Calculated properties

Q: What does r²SCAN give for orthorhombic ordered Sc0.5In0.5N (space group Pna2_1)?
A: The total magnetic moment per atom is 0.0 μB/atom.

Task: estimate the r²SCAN result for the (213) surface of Ag2MgGeO4 (space group I-4) (remark: may be polar).
Answer: γ_surf 1.1 J m⁻²